Calculated properties

1. BaLaFeO4 (100) surface [I4mm, #107], 5.6 Å thick film: r²SCAN electron affinity 2.9 eV
2. Fe4Co3 (101) surface [I4/mmm, #139], 8.3 Å thick film: r²SCAN density of states within about 0.2 eV of the Fermi level 0.511 states/eV per atom, spin polarisation near the Fermi level -44.19 %, largest spin moment on one atom 3.244 μB
3. BaCaPt3Cu [R3m, #160]: HSE06 volume 20 Å³/atom
4. MnCuO2 [I4_122, #98]: WC (remark: doubtful: it includes the strain energy of another functional's geometry) formation energy -1.1 eV/atom
5. 1T-NbSe2 [P-3m1, #164]: HSE06 density of states within about 0.4 eV of the Fermi level 0.461 states/eV per atom
6. Ca4NBiSe [Cmcm, #63], Sn_Bi, 1 out of 4: HISS calculated widest gap near the Fermi level 1.083 eV, calculated gap between filled and empty levels 0.000 eV, net spin moment of the cell 1 μB, largest spin moment on one atom 0.319 μB
7. MnGa2O4 [C2/m, #12]: r²SCAN+rVV10 (remark: not the ground state; doubtful) hole mass (harmonic mean over directions) 1.514 m_e
8. Sc5SbBi4 [Immm, #71], Cu_i⁰, pure-element reservoirs, 30-atom supercell: r²SCAN formation energy 0.5 eV
9. In3Ga2Al3As8 [P222, #16]: DD-PBE0 calculated widest gap near the Fermi level 1.081 eV, calculated gap between filled and empty levels 1.081 eV
10. Yb2Pd3Ir [R-3m]: r²SCAN-L density of states within about 0.4 eV of the Fermi level 0.505 states/eV per atom
11. Al5P4As [Cm]: HSE06 lattice constant a 12.93 Å, lattice constant b 3.901 Å, lattice constant c 9.553 Å
12. Ni2Ge3O8 (110) surface [C2/m, #12], 4.9 Å thick film: HSE06 surface energy 1.3 J/m2
13. Mn2Al (101) surface [I4/mmm, #139], 10.5 Å thick film: PBEsol (remark: doubtful) calculated band gap 0.0 eV
14. Mg2HgZn2Te5 [Imm2, #44]: PET-MAD-S 1.6 (machine-learned potential) shear modulus (Hill average) 16.63 GPa, Young's modulus (Hill average) 43.86 GPa, Poisson's ratio (Hill average) 0.319, longitudinal speed of sound in a polycrystal 3.432 km/s, transverse speed of sound in a polycrystal 1.770 km/s, elastic Debye temperature 186.1 K
15. Sn2PtS5Se, Vac_Sn⁰ (next to 6 S) in a sheet, supercell of 27 atoms: LDA (remark: doubtful) electron affinity 4.8 eV
16. GaF3, film, in (10-10) orientation,, thickness ≈ 7 Å: PBEsol ionization energy 9.7 eV
17. Cu2B2S3Se [C2], As substituting for S (site 2 of 2), 1 in 12: r²SCAN+rVV10 substitution energy 1.7 eV
18. Ca4Bi2AsPO12 [Cm, #8]: r²SCAN volume 14 Å³/atom
19. MnCo8 [I4/mmm, #139]: HSE06 density of states within about 0.2 eV of the Fermi level 0.409 states/eV per atom, spin polarisation near the Fermi level -52.83 %, largest spin moment on one atom 3.865 μB
20. Ca5Pt2 [C2/c], (001) surface, 7.5 Å film: HSE06 (remark: doubtful: it includes the strain energy of another functional's geometry) surface energy 0.7 J/m2
21. Mo2C (11-20) surface [R-3m, #166], 8.9 Å thick film: r²SCAN surface energy 3.3 J/m2
22. ErPt (010) surface [Pnma, #62], 4.4 Å thick film: PBEsol mean distance to the nearest neighbour 2.762 Å, distance between the film's outermost nuclei 2.146 Å, shortest distance between two atoms 2.762 Å
23. Y3Ag2Al (110) surface [P4/mmm, #123], 10.1 Å thick film: SOGGA work function 3.4 eV
24. Mn3Cu3Se8 [R-3m], neutral Cu vacancy (4-fold site), 28-atom cell: HSE06 net spin moment of the cell 15.02 μB, largest spin moment on one atom 3.926 μB
25. RhCoZnAl [F-43m], (110) surface, 10.3 Å film: HSE12s work function 4.6 eV
26. MgPtCu4 [F-43m], neutral Cu vacancy, 24-atom cell, from the pure elements: r²SCAN formation energy 0.8 eV
27. WZnAl2 [I-4m2, #119], Ta_W, 1 out of 9: PBEsol substitution energy -0.3 eV
28. PdPt3S4 [P42/m], neutral S vacancy, 32-atom cell, from the pure elements: MACE-MPA-0 (machine-learned potential) formation energy 2.9 eV
29. CoAgAl2 [I-4m2], Ni substituting for Co, 1 in 9: PBEsol lattice constant a 3.662 Å, lattice constant c 8.123 Å, mean distance from the doped site to its 12 nearest neighbours 2.700 Å, change in volume per atom 0.157 %
30. Sr2Bi2O5 [Pnma]: r²SCAN formation energy -2.2 eV/atom
31. Ba6Ga5N [R-3c, #167], Vac_Ga⁰ (3-fold site), supercell of 24 atoms: HLE17 density of states within about 0.4 eV of the Fermi level 0.548 states/eV per atom
32. InGa3Al2N6 [C2, #5]: HSE06 formation energy -0.7 eV/atom